{"formula": "Al4 Ga1 P5", "sg": "Imm2, #44", "xc": "r2SCAN+D4", "mean atomic volume [Å3/atom]": 20}
{"formula": "Ag2 Y1 Zr1", "sg": "Amm2, #38", "xc": "DFT (PBEsol)", "mean atomic volume [Å3/atom]": 21}